DFT results

We ran r2SCAN on Cu2GeTe3 (space group Imm2) (remark: without LO-TO splitting) and found that its highest Γ-point phonon frequency is 219 cm^-1.
We ran r2SCAN on CuGePSe (space group R3m) (remark: without LO-TO splitting) and found that its highest Γ-point phonon frequency is 383 cm^-1.
When ScHfSn (space group P4/nmm) is calculated with PET-OMat-S (machine-learned potential) (remark: without LO-TO splitting), the highest Γ-point phonon frequency is 200 cm^-1.
We ran r²SCAN+D3(BJ) on HfZr3Se6Te2 (space group P3m1) (-1.5% biaxial strain parallel to (0001)) (remark: without LO-TO splitting) and found that its highest Γ-point phonon frequency is 268 cm^-1.
We ran HSE06 on Mg2Pt6B (space group Fm-3m) (remark: without LO-TO splitting) and found that its highest Γ-point phonon frequency is 620 cm^-1.
When Mn2GaSi (space group P4/mmm) (on the lattice of Mn2AlSi) is calculated with PBEsol (remark: without LO-TO splitting), the highest Γ-point phonon frequency is 331 cm^-1.
We ran r2SCAN on NaSnIrH6 (space group P3m1) (remark: without LO-TO splitting) and found that its highest Γ-point phonon frequency is 2078 cm^-1.
We ran PBEsol on Li5AuO2Te (space group P4/mmm) (remark: without LO-TO splitting) and found that its highest Γ-point phonon frequency is 626 cm^-1.